When Y4Se3SCl4 (No. 42) ([100]–[001] shear strain: +2.25%) is calculated with r2SCAN+D3(BJ), the mean NN distance is 2.703 Å, the shortest Y nearest-neighbour distance is 2.651 Å and the longest Y–X distance (X = first-shell neighbor) is 2.868 Å.
We ran DFT-r2SCAN on GaAlAs2 (No. 25) (keeping the GaAlP2 lattice) and found that its mean NN distance is 2.365 Å and its average distance from the As site to its 4 nearest neighbors is 2.367 Å.
When Mg4NiRh (No. 65) (ε_biax = -3% in the (010) plane, all other strains zero) is calculated with DFT-r2SCAN, the mean NN distance is 2.582 Å, the shortest Rh nearest-neighbour distance is 2.588 Å and the longest Rh–X distance (X = first-shell neighbor) is 2.629 Å.
When C11b MoGe2 ([001]–[100] shear strain: +4.5%) is calculated with DFT-r2SCAN, the mean NN distance is 2.654 Å, the shortest Ge nearest-neighbour distance is 2.650 Å and the longest Ge–X distance (X = first-shell neighbor) is 2.800 Å.
When Ge2C3 (No. 12) (keeping the Si2C3 lattice) is calculated with DFT-HSE06, the mean NN distance is 1.721 Å and the mean distance between the Ge site and its first-shell neighbors is 1.910 Å.
We ran DFT-r2SCAN on CaAl2Te4 (No. 125) (ε_biax = +1% in the (001) plane, all other strains zero) and found that its mean NN distance is 2.748 Å, its shortest Al nearest-neighbour distance is 2.623 Å and its longest Al–X distance (X = first-shell neighbor) is 2.654 Å.
When K2HfBr6 (C2/m) (on the lattice of Tl2HfBr6) is calculated with DFT-r2SCAN, the mean NN distance is 2.770 Å and the average distance from the K site to its 5 nearest neighbors is 3.417 Å.
When La6In2NO (No. 225) (keeping the La6Al2NO lattice) is calculated with DFT-PBEsol, the mean NN distance is 2.694 Å and the average distance from the In site to its 12 nearest neighbors is 3.532 Å.
We ran rVV10 on TiV2S4Se2 (No. 164) (keeping the TiSn2S4Se2 lattice) and found that its mean NN distance is 2.507 Å and its average distance from the V site to its 6 nearest neighbors is 2.538 Å.
We ran DFT-r2SCAN on B2 PdCu (ε_biax = -1.5% in the (111) plane, all other strains zero) and found that its mean NN distance is 2.546 Å, its shortest Cu nearest-neighbour distance is 2.546 Å and its longest Cu–X distance (X = first-shell neighbor) is 2.581 Å.
When Co2PtPdSi2 (No. 99) (+2.25% strain along the [110] axis, no transverse cell relaxation) is calculated with DFT-r2SCAN, the mean NN distance is 2.304 Å, the shortest Pd nearest-neighbour distance is 2.373 Å and the longest Pd–X distance (X = first-shell neighbor) is 3.019 Å.
When In3AlAs2Sb2 (Cmm2) (+1% uniaxial strain along [010], other dimensions held) is calculated with DFT-HSE06, the mean NN distance is 2.623 Å, the shortest As nearest-neighbour distance is 2.523 Å and the longest As–X distance (X = first-shell neighbor) is 2.688 Å.
When FrLaS2 (P63/mmc) (on the lattice of FrLuS2) is calculated with DFT-r2SCAN, the mean NN distance is 2.966 Å and the average distance from the La site to its 6 nearest neighbors is 2.822 Å.
When Cd2Mn5Te7 (R3m) (on the lattice of Cd2Zn5Te7) is calculated with DFT-r2SCAN, the mean NN distance is 2.689 Å and the average distance from the Mn site to its 4 nearest neighbors is 2.685 Å.
When CsIrSe2 (No. 166) (keeping the CsIrS2 lattice) is calculated with DFT-r2SCAN, the mean NN distance is 2.679 Å and the average distance from the Se site to its 3 nearest neighbors is 2.476 Å.
We ran DFT-r2SCAN on Zn2InPN4 (No. 82) (keeping the Zn2GaPN4 lattice) and found that its mean NN distance is 1.773 Å and its average distance from the In site to its 4 nearest neighbors is 2.069 Å.
When trirutile ZnTa2O6 (+3% strain along the [001] axis, no transverse cell relaxation) is calculated with DFT-r2SCAN, the mean NN distance is 2.006 Å, the shortest O nearest-neighbour distance is 1.987 Å and the longest O–X distance (X = first-shell neighbor) is 2.184 Å.
We ran DFT-r2SCAN on SrCaNI (No. 160) (keeping the SrCaNBr lattice) and found that its mean NN distance is 2.666 Å and its average distance from the I site to its 6 nearest neighbors is 3.214 Å.
We ran DFT-r2SCAN on Ti2RhZn (Fm-3m) (on the lattice of Sc2RhZn) and found that its mean NN distance is 2.830 Å and its average distance from the Ti site to its 8 nearest neighbors is 2.830 Å.
We ran DFT-r2SCAN on MoV4 (No. 87) (keeping the MoFe4 lattice) and found that its mean NN distance is 2.506 Å and its average distance from the V site to its 14 nearest neighbors is 2.689 Å.
When rock-salt SrO (Fm-3m) (+2.4% biaxial strain in the (110) plane, other dimensions held) is calculated with DFT-r2SCAN, the mean NN distance is 2.616 Å, the shortest O nearest-neighbour distance is 2.616 Å and the longest O–X distance (X = first-shell neighbor) is 2.647 Å.
We ran DFT-HSE06 on Pb2ZrTiO6 (Cm) (-4.5% biaxial strain in the (010) plane, other dimensions held) and found that its mean NN distance is 1.979 Å, its shortest Ti nearest-neighbour distance is 1.823 Å and its longest Ti–X distance (X = first-shell neighbor) is 1.852 Å.
When Mo2RuAl (No. 99) (keeping the Mo2RuCu lattice) is calculated with DFT-r2SCAN, the mean NN distance is 2.581 Å and the average distance from the Al site to its 14 nearest neighbors is 2.810 Å.
When B3 BeTe ([110]–[001] shear strain: +6.75%) is calculated with DFT-r2SCAN, the mean NN distance is 2.409 Å, the shortest Be nearest-neighbour distance is 2.409 Å and the longest Be–X distance (X = first-shell neighbor) is 2.497 Å.
When Ti5Mo (No. 65) (keeping the V5Mo lattice) is calculated with DFT-r2SCAN, the mean NN distance is 2.545 Å and the mean distance between the Ti site and its first-shell neighbors is 2.708 Å.
When cubic Na3Sb (+1% strain along the [001] axis, no transverse cell relaxation) is calculated with DFT-HSE06, the mean NN distance is 3.238 Å, the shortest Sb nearest-neighbour distance is 3.238 Å and the longest Sb–X distance (X = first-shell neighbor) is 3.238 Å.
We ran DFT-r2SCAN on B2 RuAl (Pm-3m) (+4.5% shear strain between [001] and [110]) and found that its mean NN distance is 2.528 Å, its shortest Ru nearest-neighbour distance is 2.528 Å and its longest Ru–X distance (X = first-shell neighbor) is 2.637 Å.
When HfNbPtS6 (P3m1) (on the lattice of HfTiPtS6) is calculated with r2SCAN+rVV10, the mean NN distance is 2.471 Å and the average distance from the Nb site to its 6 nearest neighbors is 2.508 Å.
When WMo2 (P-1) (+3% biaxial strain in the (010) plane, other dimensions held) is calculated with DFT-r2SCAN, the mean NN distance is 2.739 Å, the shortest Mo nearest-neighbour distance is 2.737 Å and the longest Mo–X distance (X = first-shell neighbor) is 2.823 Å.
We ran DFT-r2SCAN on ZrAuAl (No. 216) (ε_biax = +2% in the (001) plane, all other strains zero) and found that its mean NN distance is 2.760 Å, its shortest Au nearest-neighbour distance is 2.760 Å and its longest Au–X distance (X = first-shell neighbor) is 2.760 Å.
When SrNiAuCd (R3m) (on the lattice of SrNiAuZn) is calculated with DFT-r2SCAN, the mean NN distance is 2.671 Å and the average distance from the Cd site to its 6 nearest neighbors is 2.613 Å.
We ran DFT-r2SCAN on L12 Fe3Ga (ε_biax = +2% in the (001) plane, all other strains zero) and found that its mean NN distance is 2.600 Å, its shortest Fe nearest-neighbour distance is 2.600 Å and its longest Fe–X distance (X = first-shell neighbor) is 2.626 Å.